{"formula": "ScMgB₄", "sg": "Pmmm", "case": "neutral V_B (site 2 of 2), 24-atom supercell, elemental reference states", "xc": "PBEsol", "ΔE_f [eV]": 2.72}
{"formula": "ordered GeS₁.₅Se₀.₅", "sg": "R3̄m", "xc": "LDA", "cell volume per atom [Å3/atom]": 19.3}
{"formula": "Cd2TeS", "sg": "P-4m2", "xc": "PBEsol", "largest normal-mode wavenumber at the simulation cell's Brillouin-zone center [cm-1]": 252.5, "enthalpy of mixing ΔH_mix from the F4̄3m end members CdS and CdTe [meV/atom]": 37.28}
{"formula": "W3Mn", "sg": "R-3m", "xc": "MACE-MPA-0 (machine-learned potential)", "cell volume per atom [Å3/atom]": 15.2}
{"formula": "MoTiTe₄", "case": "Bi_Ti in a sheet, x_Bi = 16.7%", "xc": "optB86b-vdW", "electronic density of states near the Fermi level (within about 0.4 eV) [states/eV per atom]": 0.657}
{"formula": "CuBaO₂", "sg": "Cmcm", "case": "(0 0 1) slab, t_film = 6.0 Å", "xc": "r2SCAN", "E_surf [J m⁻²]": 0.86}
{"formula": "Ca₂AsH", "sg": "P4/mmm", "case": "neutral V_As, 32-atom supercell, elemental reference states", "xc": "optB88-vdW", "remark": "doubtful: it includes the strain energy of another functional's geometry", "ΔE_f [eV]": 4.63}
{"formula": "HgPBr", "sg": "Cm", "xc": "LDA", "remark": "doubtful: it includes the strain energy of another functional's geometry", "heat of formation [eV per atom]": -0.13}